Task: estimate the HSE06 hybrid DFT result for interstitial H in a non-crystalline In-Ga-Zn mixed oxide (In:Ga:Zn = 4:2:3 by moles of metal) (168-atom model no. 3) (remark: a learned potential made the glass; the activation energy is too high, to judge by measurements; corrected for the glass's own relaxation).
Answer: activation energy for long-range migration out of the deepest trap site, charge +1 1.44 eV

Task: estimate the r2SCAN meta-GGA result for the point defect O<sub>i</sub> in rutile SnO<sub>2</sub> (space group P4<sub>2</sub>/mnm) (C2 geometry, q = 0).
Answer: O–O bond length at the defect 1.494 Å and total spin magnetic moment 0 Bohr magnetons

Task: estimate the RPBE + transition-state theory with r2SCAN vibrations result for Pd<sub>2</sub>Si (space group P-62m) (0.2 at% Si above stoichiometry) (remark: the same calculation in r2SCAN missed its lab check on diffusion in compounds; the vibrations may not be converged with the k-points; a lower path may exist; the crystal distorts easily, so it may depend on the cell; may be far off, as the crystal is nearly unstable).
Answer: log10 D of whole formula units (D in cm²/s, net transport, not tracer) at 100 °C, perpendicular to the c axis -29.9, log10 D of whole formula units (D in cm²/s, net transport, not tracer) at 300 °C, perpendicular to the c axis -19.9 and log10 D of whole formula units (D in cm²/s, net transport, not tracer) at 400 °C, perpendicular to the c axis -17.1

Task: estimate the HSE06 hybrid DFT result for one N atom replacing one O atom in amorphous In-Zn oxide (In:Zn atomic ratio 1:1) (O site, original bond lengths 1.96 Å (Zn), 2.02 Å (In), 2.14 Å (In)) (remark: a learned potential made the glass; not checked against measurements, and a related check on crystals missed; one site in one model).
Answer: (+1/−1) charge transition level above the VBM 1.79 eV

Task: estimate the ωB97M-V//r2SCAN+rVV10 with a CCSD(T) cluster correction result for the ligand transfer F* + AlCl3 → Cl* + AlFCl2, which hands Cl to a top Si atom (originally bonded to 3 O and 1 F) on α-cristobalite SiO<sub>2</sub>(101) with an F coverage of 4.9 nm⁻² (1.63 nm² slab cell) (remark: r2SCAN+rVV10 missed its lab check on barriers; a higher saddle may lie on the way).
Answer: activation energy E<sub>a</sub>, referenced to the adsorbed state 1.00 eV, transition-state energy relative to the separated reactants 0.33 eV, activation energy of the reverse reaction, measured from the adsorbed products 0.81 eV and effective barrier including desorption, defined as the largest rise from any state to a later state 1.00 eV

Q: What does r2SCAN+rVV10 on rev-vdW-DF2 geometries give for an ordered monolayer of the phosphonic acid C7H9O3P (R-PO(OH)2 → RPO3H* + H*, R = benzyl, H* on a surface anion) on bare wurtzite ZnO(10-10) (remark: not checked against measurements; a small difference, which magnifies errors; at one density or more, protons moved, so the layer isn't quite the equation's product)?
A: The energy change per molecule added on taking the packing density from 2.39 to 2.98 per nm² (negative if energy is released) is -2.8 eV and the energy change per molecule added on taking the packing density from 2.98 to 3.98 per nm² (negative if energy is released) is -2.3 eV.

Q: What does DD-PBE0 on HSE06 geometries give for O on N's site in h-BN (space group P63/mmc) (at the measured lattice, charge 0, spin 1/2, about Cs symmetry, nucleus: N with 3 B at 1.43 to 1.46 Å, 2.91 Å from the atom with the most spin, mean of 2 alike)?
A: The ¹⁴N isotropic hyperfine coupling constant is 0.74 MHz, the ¹⁴N dipolar HFCC A<sub>dip</sub> (A∥ = A<sub>iso</sub> + 2A_dip) is 0.13 MHz, the C<sub>Q</sub>(¹⁴N) is 0.35 MHz and the Voronoi atomic spin population ρ is 0.003 electrons.

Task: estimate the optB88-vdW//rev-vdW-DF2 result for CHCHCHC on Pt(111) (remark: the same calculation in rev-vdW-DF2 missed its lab check).
Answer: energy of formation from CH<sub>4</sub>(g) and H<sub>2</sub>(g) 4.18 eV

Task: estimate the RPBE result for the (V<sub>N</sub> + S<sub>N</sub>) complex in cubic ZrN (lowest-energy structure on the migration pathway) (remark: a rival form or path lies close; not checked against measurements).
Answer: lowest principal elastic dipole moment (positive sign: defect expands the lattice) 16.8 eV, median of the three elastic dipole tensor eigenvalues (positive when the crystal tends to expand) 17.5 eV and maximum eigenvalue of the elastic dipole tensor P<sub>ij</sub> (positive = expansive) 18.8 eV

Task: estimate the r2SCAN+rVV10 result for perovskite SrTiO<sub>3</sub> with 2 Nb substituting for Ti and 1 Sr vacancy per 8 formula units (lowest-energy config. found, stress = 0, SG P2, pseudocubic a ≤ b ≤ c) (remark: not checked against measurements; omits the quantum motion that keeps real SrTiO3 non-polar; includes local shifts around the defects).
Answer: average polar displacement of Ti along a 0.000 Å, average b-axis polar displacement of titanium atoms 0.000 Å and average Ti polar off-centering along c 0.101 Å

Task: estimate the DFT (PBEsol) result for a 6-atom Ti cluster on bare distorted cubic TaN(100) (lowest in energy among the heaped or upright isomers) (remark: a soft, vacancy-free slab, unlike the real crystal).
Answer: smallest Ti-Ti separation within the cluster 2.38 Å, closest contact with a surface N atom 1.92 Å, sum of the Bader charges of the cluster atoms 2.92 e, cluster-projected net spin moment, Hirshfeld scheme 0.8 Bohr magnetons and adhesion energy relative to the free cluster frozen in its supported geometry (positive = bound) 17.66 eV

Q: What does HISS give for interstitial hydrogen in low-density amorphous InGaZnO<sub>4</sub> (5.24 g/cm³) (number of atoms: 168, sample index: 7, Fermi level: CBM, reference: ½H<sub>2</sub>) (remark: a learned potential made the glass; not checked against measurements; includes a lasting rearrangement of the glass)?
A: The lowest formation energy over all sites for a hydroxyl next to two trapped electrons at charge -1 is -1.18 eV.

Task: estimate the CCSD(T)//ωB97X-D3(BJ) result for the gas-phase dissociative electron attachment e⁻ + Bi(vinyl)3 → Bi(vinyl)2⁻ + C2H3 (remark: not checked against measurements).
Answer: thermochemical threshold at 0 K 1.12 eV

Task: estimate the r2SCAN on HSE06 geometries result for the point defect As<sub>C</sub> in C (space group Fd-3m) (charge 0, spin 1/2, about C3v symmetry, nucleus: C with 4 C at 1.52 to 1.56 Å, 2.55 Å from the atom with the most spin, mean of 3 alike) (remark: the cell is far too small for this state).
Answer: Voronoi atomic spin population ρ 0.015 electrons

Q: What does HSE06 ΔSCF on r2SCAN+rVV10 geometries give for a Ta atom (bonded to 5 F) of gaseous tantalum pentafluoride (TaF5) (molecule in isolation) (remark: its lab check passed, but lacked some of these elements; less sure for a transition metal in a compound)?
A: The Ta 4f7/2 core-level shift with respect to Ta bound to 5 Cl atoms in gaseous TaCl<sub>5</sub> is 2.29 eV.

Q: What does r2SCAN+rVV10 give for wurtzite AlN with Ga on 8.33% of the cation sites and Gd on 8.33% of the cation sites (stress-free, one quasi-random Al40Ga4Gd4N48 cell)?
A: The CN_eff(Al) is 4.0, the mean bond length around Al is 1.900 Å, the CN_eff(Ga) is 4.0, the mean bond length around Ga is 1.963 Å, the CN_eff(Gd) is 4.0 and the mean bond length around Gd is 2.207 Å.

Q: What does PBE0-D3(BJ)//ωB97X-D3(BJ) give for the dissociative (e,2e) reaction of gas-phase BCl(AsH<sub>3</sub>) leading to neutral B(AsH<sub>3</sub>) and the Cl⁺ ion (remark: not checked against measurements; the neutral has a lower form)?
A: The thermochemical threshold at 0 K is 17.84 eV.

Task: estimate the HSE06 on r2SCAN geometries result for an O atom (bonded to 1 Ga and 3 Zn; 3.99 Å from the defect) at an O vacancy holding one H (charge -1; as H on metal; the missing O was bonded to 1 In, 1 Ga and 2 Zn; nearest metals Zn at 2.0 Å, In at 2.1 Å, Zn at 2.3 Å, Ga at 2.4 Å and Zn at 2.9 Å) in amorphous indium gallium zinc oxide with an atomic ratio of In:Ga:Zn = 5:1:6 (remark: such values missed their lab check; a learned potential made the glass; it may ionize in a larger cell; metals trap two of the electrons, and in HSE06 such forms are almost never as stable as charge +1).
Answer: NQCC C_Q for ¹⁷O 4.70 MHz

Q: What does RPBE ΔSCF on r2SCAN+rVV10 geometries give for a W atom (in C5O5W; bonded to 5 C, and to O of the surface) of reacted W(CO)6 (split into C5O5W (on Mo and O) and CO (on Mo)) on Mo(110) slab with a p(2×1) array of O adatoms in threefold-coordinated hollows (½ monolayer) (surface coverage 0.89 nm⁻²) (remark: its lab check passed, but had no case like this; its calibration, in a metal, may not carry over; other products may be lower; less sure for a transition metal in a compound)?
A: The W 4f7/2 XPS peak position on a Fermi-referenced binding-energy scale calibrated with one measured line is 31.50 eV.

Q: What does PBEsol on HSE06 geometries give for the point defect Cu<sub>Ti</sub> in rutile TiO<sub>2</sub> (charge +2, spin 5/2, about C1 symmetry, nucleus: Ti with 6 O at 1.82 to 2.13 Å, 3.19 Å from the atom with the most spin) (remark: hardly checked against measurements for such a metal; a lower, rearranged state exists; not a gapped ground state in this method)?
A: The isotropic hyperfine parameter a for ⁴⁷Ti is 1.20 MHz and the axial component of the ⁴⁷Ti hyperfine tensor, (A∥ − a<sub>iso</sub>)/2 is -0.04 MHz.

Q: What does DFT (PBEsol) give for C migration by the interstitial mechanism in zinc-blende SiGe (space group F-43m) (an ordered alloy, path: the lowest for long-range travel, charge 0) (remark: not checked against measurements)?
A: The lowest eigenvalue of the saddle-point elastic dipole tensor relative to the orientation-averaged ground state (positive for lattice expansion) is -9.6 eV, the second-largest eigenvalue of the migration dipole tensor P<sub>sad</sub> − ⟨P<sub>gs</sub>⟩, ground state averaged over its orientations, positive sign for dilation is -0.5 eV and the ΔP<sub>max</sub>, largest principal elastic dipole of the transition state after subtracting the orientation-averaged ground-state dipole (positive for dilatation of the crystal) is 5.6 eV.

Q: What does r2SCAN meta-GGA give for the (In<sub>Hf</sub> + C<sub>O</sub>) complex in monoclinic HfO<sub>2</sub> (space group P2<sub>1</sub>/c) (charge 0, at a 3-fold site of O, C1 symmetry, atom: the defect's C, with 1 O, 1 In and 2 Hf as neighbours)?
A: The largest principal self-force constant with all other atoms frozen is 24.7 eV/Å², the intermediate principal value of the onsite force-constant tensor Φ<sub>ii</sub> (all other atoms clamped) is 14.4 eV/Å² and the on-site IFC (softest axis, other atoms fixed) is 7.44 eV/Å².

Q: What does B3LYP-D4/C-PCM with no outer waters give for [Sc(C<sub>2</sub>O<sub>4</sub>)(H<sub>2</sub>O)<sub>5</sub>]⁺(aq) (capped trigonal prismatic, singlet, ligand bound by 2 carboxyl O; ligand, in any protonation state: oxalate)?
A: The bond length r(O-H) at the H bearing the most positive charge is 0.971 Å, the zero-point energy is 390.6 kJ mol⁻¹ and the number of atoms coordinated to Sc is 7.

Task: estimate the TASK on r2SCAN geometries result for P-doped SiGe (F-43m, 2.2×10²⁰ cm⁻³, 0.926% of Si sites substituted) (non-SOC calculation, ordered alloy host at its undoped r2SCAN lattice constants, periodic neutral impurity array) (remark: not checked against measurements).
Answer: electron–dopant scattering potential (rms matrix element × cell volume) for states 0.38 Å⁻¹ apart and 0.00 eV from the band edge 50 eV Å³